Calculated properties

HSE06 ΔSCF on r2SCAN+rVV10 geometries run on amorphous SiO2 with 4.1 OH per nm², C atom (in a molecule with no bond to the surface; bonded to N and 2 C; C-N 1.37 Å, C-C 1.40 to 1.41 Å) of intact adsorbed benzotriazole, coverage 0.69 per nm² (remark: not checked against measurements; one small patch, and a learned potential made the glass; the surface is metastable, as it has a lower form) finished: core-level C 1s binding-energy shift (relative to C bonded to N and 2 C in gaseous benzotriazole, 1.38, 1.40 and 1.41 Å from its heavy neighbours) = -0.04 eV